Calculated properties

Formula, Case, Method, DOS near E_F (about ±0.2 eV) [states/eV per atom]
β-elemental tin(1 0 0) slab, 14.6 Å thick film, DFT-LDA, 0.579